Relaxed structures from a DFT study of these cases:
- an N vacancy with added F near the interface of Si3N4 on the polar faces of GaN
- an N vacancy near the interface of Si3N4 on the polar faces of GaN

They can include metastable forms and reference structures, such as a clean host or a free molecule. Learned potentials proposed many of the starting structures, and made any amorphous part.

A periodic cell (Ga75H21N145Si50, charge -1), relaxed in r2SCAN:
291
Lattice="11.4786 0 0 -0.4415 11.4701 0 -0.2932 -0.2245 23.9293" pbc="T T T"
H 7.209 10.319 0.031
N 10.168 1.203 0.474
N -0.018 6.582 0.569
N 9.145 4.378 0.669
N 6.985 1.953 0.806
N 6.12 4.986 0.76
N 2.157 8.831 0.829
N 10.535 9.61 0.785
N 4.324 11.069 0.823
N 1.69 0.406 0.859
N 3.813 2.694 0.878
N 0.729 3.525 0.872
N 3.034 5.753 0.857
N 8.29 7.345 0.928
N 5.252 8.064 0.885
N 7.414 10.394 1.018
Ga 8.736 2.476 1.246
Ga 1.755 7.002 1.349
Ga 9.231 10.953 1.319
Ga 0.398 1.641 1.389
Ga 5.681 3.167 1.396
Ga 10.911 4.841 1.425
Ga 4.731 6.248 1.405
Ga 10.115 7.822 1.356
Ga 0.835 10.158 1.388
Ga 6.538 0.267 1.476
Ga 3.374 0.878 1.473
Ga 2.555 4.067 1.473
Ga 7.832 5.551 1.454
Ga 6.988 8.605 1.549
Ga 3.906 9.316 1.496
N 8.794 2.499 3.269
N 10.954 4.822 3.343
N 1.683 7.081 3.339
N 10.099 7.842 3.312
N 9.219 10.93 3.298
N 6.537 0.196 3.418
N 3.474 0.94 3.417
N 0.357 1.728 3.355
N 5.651 3.26 3.361
N 2.561 3.999 3.412
N 7.869 5.546 3.374
N 4.806 6.314 3.374
N 3.905 9.356 3.412
N 0.813 10.113 3.361
N 6.997 8.609 3.454
Ga 1.683 0.44 3.993
Ga 10.087 1.231 3.993
Ga 7.011 2.001 3.96
Ga 3.9 2.734 4.023
Ga 0.796 3.504 3.999
Ga 9.201 4.263 3.984
Ga 6.096 5.029 4.011
Ga 3.017 5.804 3.976
Ga -0.059 6.595 4.009
Ga 8.345 7.331 4.01
Ga 2.118 8.851 4.016
Ga 10.528 9.641 3.974
Ga 7.458 10.422 4.006
Ga 5.227 8.078 4.051
Ga 4.346 11.152 4.057
N 7.011 2.001 5.928
N 0.813 3.52 5.948
N 9.215 4.286 5.93
N 3.026 5.813 5.936
N 8.346 7.352 5.947
N 10.532 9.654 5.926
N 1.694 0.464 5.956
N 10.096 1.232 5.952
N 3.908 2.755 5.97
N 6.119 5.044 5.95
N -0.064 6.59 5.952
N 5.234 8.103 5.981
N 2.135 8.88 5.959
N 7.462 10.423 5.952
N 4.352 11.169 5.995
Ga 6.57 0.221 6.593
Ga 3.454 0.978 6.613
Ga 0.386 1.742 6.615
Ga 8.769 2.504 6.581
Ga 5.678 3.259 6.59
Ga 2.582 4.034 6.596
Ga 10.983 4.797 6.584
Ga 7.886 5.565 6.561
Ga 4.788 6.309 6.59
Ga 1.716 7.091 6.584
Ga 10.105 7.887 6.592
Ga 7.012 8.635 6.569
Ga 3.901 9.38 6.6
Ga 0.813 10.158 6.609
Ga 9.223 10.919 6.606
N 6.57 0.223 8.549
N 8.777 2.523 8.526
N 5.68 3.269 8.537
N 2.591 4.042 8.55
N 11.004 4.808 8.528
N 7.888 5.591 8.494
N 4.8 6.311 8.529
N 1.727 7.102 8.518
N 10.116 7.926 8.534
N 7.016 8.652 8.505
N 3.909 9.382 8.531
N 3.462 0.995 8.559
N 0.406 1.754 8.576
N 0.827 10.168 8.565
N 9.232 10.929 8.559
Ga 9.218 4.329 9.12
Ga -0.049 6.621 9.12
Ga 8.346 7.379 9.124
Ga 5.254 8.105 9.117
Ga 10.108 1.251 9.178
Ga 7.011 2.014 9.176
Ga 3.912 2.776 9.216
Ga 0.849 3.537 9.238
Ga 6.138 5.05 9.162
Ga 3.032 5.823 9.194
Ga 2.145 8.88 9.19
Ga 7.463 10.421 9.185
Ga 4.336 11.172 9.155
Ga 1.721 0.463 9.261
Ga 10.564 9.698 9.279
N 9.216 4.381 11.036
N -0.062 6.662 11.028
N 8.359 7.411 11.036
N 5.279 8.086 11.036
N 10.099 1.276 11.104
N 7.023 2.024 11.136
N 6.154 5.041 11.113
N 3.035 5.84 11.134
N 2.164 8.86 11.124
N 7.462 10.431 11.148
N 4.309 11.144 11.081
N 1.737 0.457 11.215
N 3.921 2.797 11.166
N 0.853 3.563 11.23
N 10.583 9.765 11.297
Ga 10.98 4.898 11.65
Ga 6.508 0.211 11.674
Ga 8.818 2.598 11.675
Ga 7.892 5.658 11.724
Ga 4.821 6.323 11.724
Ga 10.106 7.93 11.738
Ga 7.014 8.624 11.712
Ga 3.954 9.329 11.672
Ga 0.386 1.737 11.84
Ga 5.688 3.273 11.762
Ga 1.674 7.081 11.756
Ga 3.498 0.993 11.858
Ga 2.63 4.093 11.929
Ga 9.176 11.036 11.853
Ga 0.967 10.141 11.994
H 3.66 1.127 13.409
H 0.283 1.519 13.372
N 6.225 0.17 13.513
N 9.098 2.978 13.505
N 10.825 5.241 13.575
N 8.099 5.777 13.644
N 5.026 6.229 13.626
N 9.988 7.84 13.63
N 6.995 8.317 13.599
N 4.091 8.803 13.605
N 1.377 7.158 13.659
N 2.985 4.342 13.798
N 9.179 0.046 13.872
N 5.647 3.272 13.883
N 1.643 9.858 13.861
H 0.015 4.567 13.997
H 4.22 9.756 13.975
H 6.609 3.594 14.062
Si 9.209 4.595 14.07
Si 8.394 7.439 14.162
Si 5.464 7.762 14.249
Si -0.214 6.87 14.267
Si 2.415 8.343 14.327
Si 4.569 4.767 14.36
H 9.446 10.986 14.437
H 0.563 2.645 14.481
Si 7.109 11.295 14.534
Si 5.812 1.516 14.569
Si 9.02 1.761 14.686
N 0.599 3.447 15.113
N 7.433 1.488 15.243
Si 2.191 4.009 15.283
Si 1.093 10.579 15.27
N 1.652 0.828 15.49
N 9.257 4.279 15.726
N 10.845 10.587 15.685
N 4.813 0.709 15.807
N 3.054 7.81 15.844
N 10.246 1.792 15.91
N 3.339 2.897 15.948
N 8.44 7.866 15.867
N 6.834 10.348 15.874
N -0.406 6.791 16.018
N 5.553 8.029 15.963
N 4.616 5.082 16.091
Si 10.692 3.434 16.157
Si 0.032 0.715 16.306
Si 3.126 1.272 16.257
H 9.075 5.044 16.365
N 1.933 5.357 16.363
Si 7.051 8.718 16.408
Si 3.379 6.271 16.605
Si 4.127 8.961 16.719
Si 5.425 11.053 16.717
N 1.615 9.884 16.761
Si 9.804 7.609 16.898
H 6.37 2.37 17.102
Si 4.392 3.621 17.077
Si 0.489 5.764 17.18
Si 0.005 10.056 17.267
N 11.078 4.202 17.606
N 5.618 2.582 17.759
H 6.717 6.116 17.803
N 2.787 1.256 17.944
N 10.449 8.889 17.919
N 0.059 0.244 18.018
N 6.893 0.244 18.126
N 9.329 6.435 18.07
N 7.141 8.928 18.112
H 2.351 0.401 18.262
N 3.743 6.568 18.296
N 3.33 3.958 18.373
H 8.761 1.98 18.619
N 0.55 6.674 18.668
Si 7.835 6.006 18.759
Si 3.664 8.21 18.821
Si 7.462 10.489 18.849
Si 2.618 2.57 19.014
Si 9.973 3.839 18.981
Si 5.899 1.335 19.087
N 9.667 2.142 19.054
N 8.233 4.399 19.254
Si 10.492 0.654 19.362
Si 3.771 5.24 19.399
Si 10.487 6.451 19.368
N 9.083 10.682 19.44
Si 6.538 8.287 19.626
Si 10.171 9.259 19.592
N 2.215 8.548 19.727
N 4.983 -0.002 19.91
N 1.16 2.834 19.962
N 4.88 8.407 19.99
N 5.3 4.688 20.143
N 10.77 4.883 20.081
Si 1.515 7.028 20.114
N 7.385 6.92 20.206
N 3.683 2.242 20.301
N 9.848 7.743 20.295
N 6.78 9.896 20.321
N 6.403 2.363 20.413
Si 7.013 3.987 20.372
N 2.321 5.503 20.36
N 2.136 0.197 20.564
Si 0.917 4.443 20.628
N 0.009 9.772 20.639
Si 1.76 9.931 20.705
Si 4.936 9.969 20.792
Si 3.749 0.638 20.878
Si 4.896 3.174 20.887
Si 1.12 1.475 21.105
H -0.359 10.605 21.117
N 10.991 0.846 21.175
Si 8.638 7.366 21.445
H 0.136 8.139 21.578
N 0.614 7.239 21.66
N 3.245 9.965 21.729
Si 7.345 10.117 21.936
N 7.299 4.281 22.122
N 8.398 0.282 22.184
N 0.618 4.724 22.343
N 8.207 8.724 22.347
N 9.452 5.992 22.366
N 5.623 10.232 22.423
H 7.587 0.813 22.521
N 4.102 0.932 22.54
Si 9.819 1.214 22.503
N 10.059 2.966 22.538
N 4.524 3.58 22.503
H 5.43 6.101 22.524
N 1.644 2.243 22.578
Si -0.272 6.147 22.69
Si 8.903 4.347 22.809
Si 5.755 4.72 22.937
Si 4.118 10.837 23.013
Si 3.394 2.375 23.087
Si 0.319 3.264 23.085
H 1.924 8.608 23.737
H 10.169 9.368 23.693
H 7.959 7.275 23.845
H 4.992 7.889 23.794

A periodic cell (Ga75H21N145Si50, net moment 1 μB), relaxed in r2SCAN:
291
Lattice="11.4786 0 0 -0.4415 11.4701 0 -0.2932 -0.2245 23.9293" pbc="T T T"
H 7.202 10.316 0.033
N 10.18 1.182 0.474
N -0.004 6.564 0.57
N 9.163 4.359 0.675
N 6.993 1.937 0.804
N 6.131 4.968 0.765
N 2.165 8.815 0.831
N 10.543 9.593 0.785
N 4.336 11.048 0.83
N 1.698 0.388 0.857
N 3.823 2.671 0.889
N 0.742 3.505 0.876
N 3.044 5.736 0.853
N 8.299 7.327 0.926
N 5.259 8.046 0.885
N 7.421 10.378 1.018
Ga 8.742 2.461 1.252
Ga 9.238 10.934 1.322
Ga 0.408 1.622 1.395
Ga 5.691 3.15 1.404
Ga 10.926 4.824 1.431
Ga 4.74 6.232 1.408
Ga 1.767 6.986 1.354
Ga 10.123 7.806 1.357
Ga 0.841 10.142 1.389
Ga 6.549 0.254 1.484
Ga 3.38 0.857 1.482
Ga 2.567 4.053 1.476
Ga 7.843 5.535 1.456
Ga 6.995 8.588 1.548
Ga 3.914 9.296 1.502
N 8.796 2.493 3.27
N 10.958 4.814 3.345
N 1.686 7.071 3.34
N 10.1 7.832 3.311
N 9.22 10.921 3.296
N 6.539 0.189 3.421
N 3.476 0.931 3.421
N 0.358 1.72 3.356
N 5.655 3.252 3.365
N 2.564 3.991 3.412
N 7.873 5.537 3.376
N 4.808 6.304 3.375
N 3.908 9.346 3.415
N 0.814 10.104 3.361
N 6.998 8.599 3.453
Ga 1.684 0.431 3.991
Ga 10.086 1.223 3.988
Ga 7.013 1.994 3.963
Ga 3.902 2.728 4.021
Ga 0.799 3.498 3.998
Ga 9.204 4.257 3.986
Ga 6.099 5.022 4.014
Ga 3.02 5.796 3.978
Ga -0.057 6.587 4.008
Ga 8.346 7.323 4.01
Ga 2.119 8.842 4.015
Ga 10.528 9.632 3.97
Ga 7.458 10.412 4.004
Ga 5.23 8.068 4.052
Ga 4.348 11.142 4.056
N 10.088 1.233 5.945
N 7.007 2.002 5.929
N 0.809 3.526 5.946
N 9.212 4.287 5.933
N 3.023 5.813 5.937
N 8.34 7.35 5.947
N 10.523 9.653 5.923
N 1.689 0.466 5.953
N 3.905 2.76 5.968
N 6.114 5.044 5.955
N -0.069 6.59 5.95
N 5.23 8.1 5.983
N 2.131 8.878 5.959
N 7.454 10.419 5.95
N 4.349 11.167 5.992
Ga 6.566 0.221 6.587
Ga 3.453 0.981 6.596
Ga 0.376 1.749 6.598
Ga 8.763 2.507 6.578
Ga 5.673 3.26 6.589
Ga 2.577 4.036 6.594
Ga 10.979 4.8 6.585
Ga 7.88 5.566 6.563
Ga 4.782 6.308 6.592
Ga 1.71 7.087 6.577
Ga 10.098 7.883 6.585
Ga 7.007 8.633 6.567
Ga 3.899 9.38 6.592
Ga 0.805 10.158 6.593
Ga 9.214 10.922 6.594
N 6.559 0.231 8.547
N 3.459 1.009 8.539
N 8.765 2.533 8.524
N 5.671 3.275 8.54
N 10.995 4.823 8.535
N 7.876 5.598 8.5
N 4.785 6.316 8.537
N 1.715 7.103 8.514
N 10.102 7.926 8.529
N 7.003 8.656 8.508
N 3.903 9.389 8.526
N 9.211 10.943 8.546
N 0.386 1.776 8.556
N 2.582 4.053 8.552
N 0.811 10.178 8.551
Ga 9.209 4.336 9.117
Ga -0.059 6.635 9.125
Ga 8.333 7.386 9.124
Ga 5.242 8.109 9.116
Ga 4.324 11.184 9.139
Ga 1.709 0.492 9.203
Ga 10.095 1.263 9.163
Ga 7.003 2.02 9.171
Ga 3.901 2.786 9.208
Ga 0.839 3.551 9.232
Ga 6.125 5.056 9.159
Ga 3.016 5.832 9.202
Ga 2.133 8.884 9.153
Ga 10.536 9.704 9.238
Ga 7.447 10.427 9.174
N 9.208 4.394 11.038
N -0.072 6.691 11.045
N 8.338 7.424 11.043
N 5.254 8.093 11.047
N 1.718 0.513 11.141
N 10.086 1.295 11.095
N 7.015 2.029 11.138
N 6.135 5.05 11.116
N 2.14 8.878 11.087
N 7.436 10.439 11.145
N 4.289 11.161 11.072
N 3.907 2.813 11.162
N 0.844 3.587 11.235
N 3.01 5.859 11.156
N 10.535 9.778 11.248
Ga 10.972 4.921 11.644
Ga 3.924 9.348 11.627
Ga 6.487 0.22 11.67
Ga 8.807 2.612 11.675
Ga 5.677 3.276 11.749
Ga 7.877 5.663 11.709
Ga 4.801 6.323 11.731
Ga 10.082 7.951 11.742
Ga 6.99 8.635 11.71
Ga 3.47 1.009 11.833
Ga 0.372 1.761 11.814
Ga 1.662 7.118 11.774
Ga 0.903 10.201 11.816
Ga 9.148 11.056 11.822
Ga 2.624 4.105 11.94
H 3.626 1.14 13.392
H 0.299 1.521 13.353
N 6.2 0.148 13.515
N 9.097 2.994 13.513
N 10.831 5.285 13.572
N 8.083 5.78 13.628
N 5.002 6.221 13.649
N 6.941 8.322 13.612
N 4.023 8.834 13.612
N 1.516 10.06 13.644
N 1.371 7.3 13.71
N 9.95 7.872 13.651
N 3.003 4.332 13.822
N 9.153 0.069 13.857
N 5.65 3.25 13.868
H 6.616 3.555 14.048
H 0.023 4.617 13.998
H 4.252 9.782 13.955
Si 9.209 4.617 14.064
Si 8.348 7.432 14.155
Si 5.396 7.768 14.223
Si 2.311 8.631 14.23
Si -0.229 6.915 14.276
Si 4.599 4.732 14.376
H 9.417 11.005 14.414
H 0.561 2.711 14.456
Si 7.094 11.287 14.531
Si 5.792 1.498 14.563
Si 9.001 1.774 14.69
Si 0.91 10.738 15.025
N 0.603 3.494 15.113
N 7.413 1.477 15.246
Si 2.208 4.024 15.305
N 1.609 0.872 15.534
N 10.757 10.674 15.636
N 9.255 4.31 15.722
N 4.803 0.691 15.818
N 10.227 1.831 15.931
N 8.361 7.797 15.877
N 5.405 8.075 15.94
N 6.832 10.333 15.875
N 3.334 2.888 15.979
N -0.407 6.779 16.024
N 2.572 8.904 15.951
Si 10.691 3.473 16.148
N 4.76 4.966 16.125
Si 3.124 1.269 16.268
Si -0.002 0.764 16.354
H 9.054 5.059 16.372
N 2.014 5.389 16.398
Si 6.985 8.695 16.405
N 1.456 9.75 16.375
Si 3.574 6.155 16.685
Si 4.142 9.061 16.785
Si 5.464 11.077 16.766
Si 9.75 7.53 16.891
H 6.412 2.318 17.149
Si 4.445 3.542 17.109
Si -0.109 9.991 17.137
Si 0.536 5.769 17.185
N -0.369 4.199 17.604
N 5.645 2.502 17.798
H 6.727 6.04 17.827
N 10.407 8.842 17.869
N 0.096 0.15 18
N 2.779 1.219 17.951
N 9.328 6.376 18.082
N 7.106 8.89 18.109
N 6.956 0.233 18.152
H 2.277 0.408 18.286
N 3.378 3.923 18.393
N 3.869 6.511 18.371
H 8.844 1.923 18.557
N 0.565 6.673 18.672
Si 7.842 5.939 18.785
Si 3.718 8.15 18.856
Si 7.481 10.445 18.858
N 9.733 2.09 19.027
Si 2.65 2.541 19.03
Si 10.012 3.798 18.985
Si 5.944 1.286 19.13
N 8.265 4.337 19.278
Si 10.525 0.597 19.386
Si 10.506 6.408 19.369
N 9.11 10.632 19.426
Si 3.825 5.179 19.459
Si 6.558 8.243 19.647
Si 10.191 9.215 19.573
N 2.245 8.516 19.709
N 5.012 -0.049 19.918
N 1.191 2.8 19.97
N 4.907 8.369 20.033
N 10.805 4.849 20.08
Si 1.535 6.997 20.124
N 5.346 4.622 20.18
N 7.408 6.877 20.216
N 3.727 2.194 20.297
N 9.866 7.707 20.281
N 6.814 9.853 20.331
Si 7.053 3.926 20.408
N 2.341 5.471 20.362
N 6.447 2.301 20.457
N 2.157 0.162 20.563
Si 0.944 4.409 20.643
N 0.038 9.733 20.6
Si 1.788 9.897 20.702
Si 4.963 9.935 20.812
Si 3.773 0.592 20.886
Si 4.937 3.108 20.921
Si 1.145 1.441 21.118
H -0.337 10.555 21.095
N 11.017 0.804 21.176
Si 8.666 7.331 21.451
H 0.15 8.109 21.574
N 0.634 7.213 21.66
N 3.267 9.939 21.73
Si 7.374 10.083 21.949
N 7.323 4.247 22.143
N 8.423 0.25 22.178
N 8.241 8.692 22.347
N 0.641 4.697 22.35
N 9.478 5.96 22.361
N 5.646 10.204 22.432
H 7.607 0.785 22.493
N 4.119 0.902 22.544
Si 9.836 1.185 22.518
N 10.082 2.937 22.534
N 4.542 3.543 22.519
H 5.448 6.069 22.519
N 1.663 2.214 22.583
Si -0.249 6.121 22.7
Si 8.926 4.319 22.822
Si 5.771 4.693 22.946
Si 4.138 10.811 23.027
Si 3.41 2.343 23.103
Si 0.337 3.238 23.093
H 1.933 8.592 23.74
H 10.174 9.35 23.694
H 7.967 7.258 23.844
H 4.996 7.87 23.794

A periodic cell (Ga75H21N145Si50, charge +2, net moment 1 μB), relaxed in r2SCAN:
291
Lattice="11.4786 0 0 -0.4415 11.4701 0 -0.2932 -0.2245 23.9293" pbc="T T T"
H 7.206 10.313 0.045
N 10.183 1.207 0.48
N 0 6.586 0.568
N 9.159 4.382 0.678
N 6.996 1.956 0.805
N 6.13 4.99 0.779
N 2.167 8.835 0.837
N 10.547 9.614 0.793
N 4.333 11.077 0.825
N 1.701 0.411 0.85
N 3.832 2.697 0.885
N 0.747 3.531 0.874
N 3.047 5.756 0.858
N 8.302 7.346 0.937
N 5.263 8.068 0.897
N 7.424 10.395 1.028
Ga 8.743 2.481 1.262
Ga 9.243 10.952 1.331
Ga 0.415 1.645 1.398
Ga 5.696 3.168 1.414
Ga 10.927 4.842 1.436
Ga 4.737 6.255 1.424
Ga 1.771 7.006 1.363
Ga 10.127 7.826 1.364
Ga 0.846 10.164 1.395
Ga 6.552 0.273 1.49
Ga 3.379 0.883 1.484
Ga 2.572 4.073 1.484
Ga 7.844 5.554 1.47
Ga 3.916 9.32 1.504
Ga 6.998 8.605 1.564
N 8.8 2.501 3.277
N 1.689 7.082 3.35
N 10.106 7.842 3.32
N 9.226 10.932 3.306
N 6.542 0.199 3.429
N 3.479 0.943 3.425
N 0.364 1.731 3.36
N 5.659 3.261 3.374
N 2.568 4 3.421
N 10.962 4.822 3.351
N 7.877 5.546 3.387
N 4.811 6.315 3.389
N 3.911 9.359 3.42
N 0.82 10.117 3.367
N 7.003 8.609 3.468
Ga 1.688 0.443 3.997
Ga 10.094 1.234 3.993
Ga 7.018 2.004 3.966
Ga 3.905 2.736 4.028
Ga 0.802 3.505 4.004
Ga 9.208 4.264 3.99
Ga 6.103 5.031 4.019
Ga 3.022 5.805 3.983
Ga -0.054 6.594 4.014
Ga 8.352 7.331 4.015
Ga 2.122 8.853 4.018
Ga 10.536 9.641 3.973
Ga 7.465 10.422 4.008
Ga 5.231 8.08 4.055
Ga 4.349 11.153 4.059
N 7.013 2.004 5.936
N 9.216 4.284 5.941
N 3.026 5.811 5.948
N 10.536 9.652 5.932
N 1.694 0.466 5.965
N 10.1 1.236 5.958
N 3.908 2.756 5.981
N 0.813 3.519 5.96
N 6.121 5.044 5.963
N -0.066 6.584 5.963
N 8.347 7.348 5.957
N 5.234 8.103 5.991
N 2.134 8.877 5.969
N 7.464 10.422 5.96
N 4.348 11.168 6.003
Ga 6.569 0.223 6.574
Ga 3.453 0.98 6.605
Ga 0.387 1.742 6.615
Ga 8.77 2.504 6.58
Ga 5.677 3.26 6.585
Ga 2.579 4.033 6.593
Ga 10.98 4.792 6.587
Ga 7.888 5.562 6.562
Ga 4.787 6.307 6.584
Ga 1.712 7.086 6.578
Ga 10.106 7.884 6.583
Ga 7.013 8.631 6.557
Ga 3.9 9.378 6.59
Ga 0.814 10.16 6.599
Ga 9.23 10.924 6.589
N 6.562 0.224 8.542
N 8.769 2.519 8.536
N 5.672 3.27 8.544
N 10.99 4.796 8.546
N 7.886 5.586 8.51
N 4.794 6.31 8.537
N 1.714 7.091 8.525
N 10.11 7.92 8.539
N 7.013 8.646 8.509
N 3.903 9.376 8.538
N 3.458 0.996 8.569
N 0.406 1.751 8.595
N 2.583 4.039 8.56
N 0.826 10.173 8.574
N 9.238 10.938 8.552
Ga 9.204 4.316 9.13
Ga 6.132 5.049 9.15
Ga -0.065 6.607 9.108
Ga 8.344 7.372 9.107
Ga 5.249 8.1 9.091
Ga 7.467 10.428 9.123
Ga 4.334 11.169 9.117
Ga 10.103 1.258 9.171
Ga 7.002 2.013 9.159
Ga 3.906 2.78 9.2
Ga 0.841 3.535 9.237
Ga 3.026 5.817 9.179
Ga 2.132 8.869 9.159
Ga 10.557 9.693 9.242
Ga 1.722 0.467 9.253
N -0.096 6.639 11.03
N 5.275 8.088 11.046
N 10.095 1.292 11.117
N 6.995 2.009 11.13
N 9.182 4.362 11.069
N 6.139 5.045 11.116
N 3.031 5.832 11.139
N 8.346 7.41 11.051
N 2.143 8.838 11.11
N 7.475 10.439 11.094
N 4.308 11.132 11.07
N 3.91 2.799 11.176
N 1.759 0.459 11.264
N 0.84 3.558 11.254
N 10.575 9.757 11.277
Ga 6.517 0.2 11.616
Ga 7.017 8.652 11.59
Ga 3.925 9.321 11.612
Ga 8.776 2.578 11.697
Ga 10.947 4.877 11.651
Ga 7.871 5.657 11.713
Ga 4.811 6.318 11.702
Ga 1.645 7.051 11.71
Ga 10.102 7.928 11.723
Ga 3.542 1.002 11.778
Ga 0.379 1.738 11.844
Ga 5.686 3.279 11.763
Ga 9.188 11.039 11.797
Ga 2.614 4.092 11.926
Ga 0.938 10.119 11.928
H 4.13 1.185 13.428
H 0.257 1.473 13.384
N 6.309 -0.024 13.479
N 8.858 2.919 13.571
N 10.719 5.185 13.589
N 5.054 6.276 13.644
N 1.328 7.072 13.628
N 9.987 7.859 13.638
N 7.009 8.646 13.646
N 4.014 8.801 13.588
N 8.032 5.863 13.664
N 9.066 -0.09 13.823
N 5.624 3.251 13.831
N 2.982 4.333 13.808
N 1.569 9.779 13.83
H 4.087 9.763 13.947
H -0.091 4.515 14.001
H 6.593 3.476 14.077
Si 9.067 4.572 14.093
Si 8.415 7.487 14.19
Si 5.398 7.835 14.209
Si 7.096 10.497 14.174
Si 4.584 4.747 14.337
Si -0.263 6.813 14.257
Si 2.346 8.266 14.255
Si 5.644 1.317 14.419
H 0.464 2.606 14.415
H 9.391 10.951 14.388
Si 8.786 1.615 14.702
N 0.557 3.335 15.128
Si 0.99 10.526 15.182
Si 2.164 3.917 15.267
N 7.195 1.558 15.405
N 1.699 0.702 15.575
N 9.173 4.281 15.748
N 10.785 10.587 15.663
N 2.951 7.72 15.815
N 4.863 0.524 15.861
N 10.12 1.734 15.863
N 3.349 2.814 15.931
N 8.39 7.896 15.889
N 5.506 8.23 15.922
N 6.989 10.427 15.882
N -0.439 6.774 16.011
Si 10.591 3.385 16.13
N 4.594 5.059 16.078
Si -0.034 0.733 16.284
Si 3.215 1.185 16.313
H 9.074 5.065 16.383
N 1.868 5.266 16.352
Si 6.617 0.376 16.523
Si 7.06 8.823 16.487
Si 3.296 6.157 16.602
Si 4.031 8.741 16.665
N 1.565 9.887 16.738
Si 9.783 7.597 16.908
Si 4.389 3.583 17.055
Si 0.429 5.705 17.175
Si -0.126 10.117 17.274
H 6.539 2.752 17.357
N 11.018 4.159 17.578
N 5.62 2.549 17.749
H 6.708 6.142 17.817
N 10.437 8.887 17.922
N 0.037 0.261 17.994
N 2.812 1.246 17.969
N 9.316 6.436 18.075
N 7.126 0.41 18.201
N 7.157 8.984 18.154
N 3.329 3.973 18.337
N 3.736 6.597 18.25
H 2.433 0.402 18.372
N 0.538 6.664 18.638
H 8.73 1.94 18.753
Si 7.826 6.008 18.775
Si 3.669 8.197 18.891
Si 7.531 10.525 18.916
Si 2.633 2.585 19.018
Si 9.957 3.824 18.989
Si 5.942 1.364 19.134
N 9.674 2.132 19.083
N 8.225 4.397 19.251
Si 10.514 0.67 19.424
Si 3.79 5.239 19.389
Si 10.485 6.437 19.373
N 9.144 10.673 19.482
Si 10.203 9.248 19.633
Si 6.581 8.313 19.661
N 2.213 8.559 19.697
N 5.033 0.013 19.881
N 1.178 2.834 19.956
N 4.912 8.44 19.969
N 5.307 4.71 20.121
N 10.779 4.872 20.063
Si 1.5 7.021 20.098
N 7.401 6.932 20.217
N 3.727 2.255 20.272
N 2.329 5.511 20.32
N 9.865 7.734 20.299
N 6.807 9.923 20.347
N 6.423 2.397 20.44
Si 7.034 4.012 20.413
N 2.169 0.211 20.546
Si 0.924 4.439 20.629
N 0.046 9.776 20.649
Si 1.789 9.953 20.715
Si 4.965 10.002 20.805
Si 3.788 0.653 20.866
Si 4.906 3.205 20.898
Si 1.153 1.484 21.122
H -0.329 10.609 21.13
N 11.029 0.845 21.192
Si 8.665 7.365 21.474
N 0.635 7.238 21.644
H 0.166 8.143 21.583
N 3.283 9.988 21.699
Si 7.371 10.137 21.974
N 7.311 4.313 22.139
N 8.419 0.302 22.185
N 0.64 4.729 22.332
N 8.234 8.737 22.343
N 9.478 5.993 22.364
N 5.64 10.247 22.428
H 7.613 0.83 22.539
N 4.13 0.948 22.523
Si 9.839 1.224 22.543
N 10.082 2.974 22.538
N 4.529 3.605 22.503
H 5.44 6.113 22.534
N 1.675 2.257 22.576
Si -0.246 6.15 22.703
Si 8.921 4.353 22.83
Si 5.763 4.737 22.968
Si 4.138 10.859 23.027
Si 3.417 2.386 23.101
Si 0.342 3.273 23.093
H 1.932 8.606 23.746
H 10.183 9.374 23.702
H 5.002 7.883 23.806
H 7.963 7.265 23.856
